With r2SCAN with semicore states, we obtain for an O atom (bonded to 2 In and 2 Zn at 2.00 to 2.15 Å) in a-InGaZnO₄ (cooling rate 3 K/ps) (no defects, quench #5) (remark: such values missed their lab check; a learned potential made the glass) a ¹⁷O NMR quadrupolar coupling parameter C_Q of -4.37 MHz.